DFT results

ordered Cd0.25Mg0.75O in Pmm2
functional: HLE17
optical transition energy (median): 9.522 eV

Sb2O3 (antimony sesquioxide) in R-3c
functional: DFT (r2SCAN)
optical transition energy (median): 6.195 eV

Ag2Bi2ZrO4Se2 in I4/mmm, +1.5% (001) biaxial strain
functional: BEEF-vdW
optical transition energy (median): 3.819 eV
energy difference ΔE with respect to the unstrained lattice: 5.280 meV per atom
average in-plane normal stress (+ tensile, − compressive): 3.311 GPa

K2LiScBr6 in I4/m
functional: DFT (r2SCAN)
optical transition energy (median): 8.570 eV

CuAlS2 in Pmn21
functional: DFT (r2SCAN)
optical transition energy (median): 6.136 eV
energy relative to the ordered I-42d structure: 102.5 meV per atom

Tl2ZnF4 in I4/mmm, -1% (001) biaxial strain
functional: DFT (PBEsol)
optical transition energy (median): 7.036 eV
energy difference ΔE with respect to the unstrained lattice: 1.168 meV per atom
average in-plane normal stress (+ tensile, − compressive): -0.852 GPa

KAlSe2 in I4/mcm, -1.2% (001) biaxial strain
functional: DFT (PBEsol)
optical transition energy (median): 5.804 eV
energy difference ΔE with respect to the unstrained lattice: 1.436 meV per atom
average in-plane normal stress (+ tensile, − compressive): -0.733 GPa

SrHfPb2O6 in F-43m
functional: HSE06+BSE
optical transition energy (median): 6.639 eV

NaHS (sodium sulfhydrate) in P4/nmm
functional: rev-vdW-DF2
optical transition energy (median): 7.110 eV

TiSeS4 in P2/m, -1.2% (100) biaxial strain
functional: DFT (LDA)
optical transition energy (median): 1.862 eV

ordered AlP0.4As0.6 in I-4m2
functional: DFT (r2SCAN)
optical transition energy (median): 5.055 eV

Sr3PbTi2O9 in P-3m1
functional: DFT (r2SCAN)
optical transition energy (median): 6.966 eV

GaBr2 (digallium tetrabromide) in C2/m, pressure: 6 GPa
functional: G0W0+BSE
optical transition energy (median): 7.392 eV

K2HfHF5 in Amm2, pressure: 4 GPa
functional: DFT (PBEsol)
optical transition energy (median): 11.78 eV

β-silver gallate, shear strain of +5.4% between the [001] and [010] directions
functional: DFT (r2SCAN)
optical transition energy (median): 6.691 eV
energy difference ΔE with respect to the unstrained lattice: 2.717 meV per atom
tangential stress: 1.184 GPa

Ag3ZrF7 in R3m
functional: DFT (r2SCAN)
optical transition energy (median): 9.729 eV

AgBC4N4 in P-43m
functional: r²SCAN+D4
optical transition energy (median): 8.194 eV

HfSi3C4 in Amm2, Imm2 chemical order, 42% hetero-pairs
functional: evGW0@r²SCAN
optical transition energy (median): 6.293 eV

ordered Ba0.5Sr0.5O2 in C2/m, pressure: 4 GPa
functional: DFT (r2SCAN)
optical transition energy (median): 10.67 eV

LuAlB2O6 in R-3
functional: TASK
optical transition energy (median): 14.30 eV

M-fergusonite lutetium orthoniobate, +3% (001) biaxial strain
functional: DFT (PBEsol)
optical transition energy (median): 8.042 eV
energy difference ΔE with respect to the unstrained lattice: 10.86 meV per atom
average in-plane normal stress (+ tensile, − compressive): 3.854 GPa

CaSiF6 (calcium fluosilicate) in R-3
functional: DFT (PBEsol)
optical transition energy (median): 16.43 eV

MgTiF6 (magnesium fluorotitanate) in P-31c
functional: DFT (r2SCAN)
optical transition energy (median): 9.616 eV

CO2 (carbon dioxide) in P4_2/mnm, pressure: 8 GPa
functional: LAK
optical transition energy (median): 10.43 eV

ordered Cs0.5K0.5CaSb in P4mm
functional: TPSS
optical transition energy (median): 3.452 eV

K3Ag3SbAs in R3m
functional: DFT (PBEsol)
optical transition energy (median): 2.757 eV

InHgGaF6 in P312
functional: HSE06+BSE
optical transition energy (median): 4.953 eV

CaSbO3 in R-3
functional: HLE17
optical transition energy (median): 6.392 eV

RaO (radium oxide) in P6_3/mmc
functional: DFT (PBEsol)
optical transition energy (median): 6.882 eV

MgAg2GeSe4 in Ama2
functional: r²SCAN+rVV10
optical transition energy (median): 4.484 eV

CdHfF6 in Fm-3m
functional: r²SCANh
optical transition energy (median): 14.45 eV

CaB2O4 (calcium metaborate) in Cccm
functional: DFT (PBEsol)
optical transition energy (median): 12.87 eV